DFT results

r2SCAN + transition-state theory gives O-vacancy defect in amorphous InGaZnO4 (structure 4, 168 atoms per cell) (remark: a learned potential made the glass; not checked against measurements) an Arrhenius activation energy of the defect diffusivity (q = +2, 100–400 °C) of 1.43 eV and a log10 of the pre-exponential factor of the diffusion coefficient in cm²/s, q = +2, from 100 to 400 °C of -1.2.
CCSD(T)//ωB97X-D3(BJ) gives the formation of the NiF2⁺/F⁻ ion pair in electron collisions with free NiF3 molecules (remark: not checked against measurements) a 0 K thermochemical limit for the reaction of 10.69 eV.
DFT-r2SCAN predicts that an O atom (bonded to 2 In and 1 Ga; 3.89 Å from the defect) at an O vacancy (charge +2; the missing O was bonded to 2 In and 1 Ga; nearest metals Ga at 2.1 Å, In at 2.4 Å, In at 2.7 Å, Ga at 3.0 Å and Ga at 3.4 Å) in amorphous In-Ga mixed oxide with a molar In-to-Ga ratio of 1:2 (remark: such values missed their lab check; a learned potential made the glass) has an electric quadrupole coupling constant C_Q of the O-17 nucleus of -5.05 MHz and a η_Q of 0.68.
ωB97M-V//ωB97X-D3(BJ) predicts that the gas-phase dissociative electron attachment e⁻ + MoCl4(OMe) → MoCl3(OMe)⁻ + Cl (remark: not checked against measurements; far from the other functionals) has a 0 K thermochemical limit for the reaction of -0.25 eV.
DFT (LDA) gives monoclinic ZrO2 (P21/c) alloyed with Ce at 6.25% of the metal sites (epitaxially strained to the (111) plane of the polar phase at +2% biaxial strain, in its own lowest-energy orientation, single Zr30Ce2O64 SQS) (remark: not checked against measurements) a mean strain-clamped static permittivity, electronic plus ionic of 21.9, a static ε_zz at fixed strain, z along the film normal, the long axis at about 55° and the twofold axis at about 55° to z, and z within the obtuse angle of 22.5, a mean electronic dielectric constant of 5.63, a minimum principal value of the static relative permittivity tensor at fixed strain of 19.0, an intermediate principal static dielectric constant (strain-clamped) of 22.7 and a largest principal low-frequency dielectric constant, clamped (fixed strain) of 24.0.
r2SCAN-D4//ωB97X-D3(BJ) predicts that the gas-phase dissociation PMe2(NHMe) → PMe(NHMe) + CH3 (remark: not checked against measurements) has a 0 K bond dissociation energy of 2.64 eV.
DFT-r2SCAN predicts that Ga on N's site in wurtzite GaN in P63mc (net spin 0 μB at charge +4 and 1 μB at charge +3) (remark: one charge is never the lowest (negative U); such energies were too low in their lab check) has an E_em for electron capture at q = +4 (vertical, if radiative) of 1.29 eV and a vertical photoionization energy for hole emission from charge state +4 of 1.07 eV.
DFT-PBEsol gives the band of the rock of CH3 bonded to Si (mixed with the antisymmetric Si-C stretch of CH3 bonded to Si; the 3rd highest in wavenumber of 3 such; one mode per cell) at the reacting site after the step N-H* + SiMe2(NMe2)2 → N-SiMe2(NMe2)* + HNMe2 on β-Si3N4(0001) (NH2: 6.0 nm⁻², NH: 6.0 nm⁻²) (cell area 1.5 nm²) (remark: not checked against measurements; the product may have lower forms) a surface-normal component of the infrared intensity per cell of 0.0 km/mol.
DFT-r2SCAN gives a free-standing [2-1-10] NW (diameter 1.21 nm) of WC in P-6m2, no. 187 (W16C16 per period, 32 atoms in total) (remark: magnetic here, unlike the bulk, perhaps spuriously) a mean change in bond length after relaxation, relative to the as-cut structure of -2.1 % and a max. NW cross-sectional width (nucleus to nucleus) of 11.1 angstrom.
CCSD(T)//ωB97X-D3(BJ) predicts that the gas-phase dissociative ionization e⁻ + AlCl(NMe2) → Al(NMe2)⁺ + Cl + 2 e⁻ (remark: not checked against measurements) has a 0 K thermochemical limit for the reaction of 11.20 eV.
transition-state theory on HSE06-D3(BJ)//r2SCAN+rVV10 gives the etch step (*Ge)GeBr3 → *GeBr + GeBr2(g) (GeBr2 leaving; once the site has reacted with 2 Br2) on Ge(100)-(2×1), with one Br on each dimer atom (1.28 nm² cell) (remark: r2SCAN+rVV10 missed its lab check on barriers; includes the strain of a crowded layer) a decadic logarithm of the rate coefficient in s⁻¹ for passage over the barrier at 25 °C of 6.8, a decadic logarithm of the rate coefficient in s⁻¹ for passage over the barrier at 250 °C of 9.4 and a decadic logarithm of the rate coefficient in s⁻¹ for passage over the barrier at 600 °C of 10.7.
transition-state theory on r2SCAN+rVV10 predicts that bis(dimethylamino)dimethylsilane adsorbed on pristine C54-TiSi2(001) (1.57 nm² supercell) (remark: not checked against measurements; the slab has a lower form) has a k_B T² d ln k_des/dT for molecular desorption at 250 °C of 1.18 eV, a log10 of the prefactor of molecular desorption in s⁻¹ at 250 °C of 19.5, a log10 k_des (k_des in s⁻¹) for desorption of the intact molecule at 150 °C of 5.5, a log10 k_des (k_des in s⁻¹) for desorption of the intact molecule at 250 °C of 8.2, a log10 k_des (k_des in s⁻¹) for desorption of the intact molecule at 350 °C of 10.0 and a log10 k_des (k_des in s⁻¹) for desorption of the intact molecule at 450 °C of 11.3.
r2SCAN+rVV10 gives polar orthorhombic ZrO2 doped with 6.25% Sc (cation-site basis) with both compensating (1.56%) and uncompensated (3.12%) vacancies on the O sites (fully relaxed, single Zr30Sc2O61 SQS) (remark: not checked against measurements) an a of 5.259 angstrom, a lattice parameter b of 5.059 angstrom and a unit-cell edge c of 5.079 angstrom.
r2SCAN+rVV10 gives polar o-phase HfO2 with Si on 6.25% of cation sites, the dopants occupying neighbouring cation planes one after another, perpendicular to the Pca2_1 c axis (fully relaxed Hf30Si2O64 supercell) a mean strain-clamped static permittivity, electronic plus ionic of 21.8, an ε_11^S (static, a = long axis) of 18.0, a κ along b (static, fixed strain) of 23.2 and a static k value along the polar c axis at fixed strain of 24.1.
ωB97M-V//ωB97X-D3(BJ) predicts that the gas-phase dissociation MoO2FCl → MoOFCl + O (remark: not checked against measurements; unsure, as CCSD(T) disagrees) has a 0 K bond dissociation energy of 5.88 eV.
CCSD(T)//ωB97X-D3(BJ) predicts that the gas-phase dissociative ionization e⁻ + ZnClBr → ZnCl + Br⁺ + 2 e⁻ (remark: not checked against measurements) has a 0 K thermochemical limit for the reaction of 15.61 eV.